Calculated properties

* dissociation of MoO2Cl2(AsH3) into MoO2Cl(AsH3) and Cl in the gas phase: ωB97M-V//ωB97X-D3(BJ) (remark: not checked against measurements) energy required to break the bond at T = 0 K 3.26 eV
* dissociation of BCl2Br into BCl2 and Br in the gas phase: B2GP-PLYP-D3(BJ)//ωB97X-D3(BJ) (remark: not checked against measurements) energy required to break the bond at T = 0 K 4.22 eV
* gas-phase dissociation SnCl4(PMe3) → SnCl4 + PMe3: B2GP-PLYP-D3(BJ)//ωB97X-D3(BJ) (remark: not checked against measurements) energy required to break the bond at T = 0 K 1.01 eV
* gas-phase dissociation Et2O → OEt + C2H5, parent molecule: diethyl ether: CCSD(T)//ωB97X-D3(BJ) (remark: not checked against measurements; a structure keeps a stray imaginary mode) energy required to break the bond at T = 0 K 3.62 eV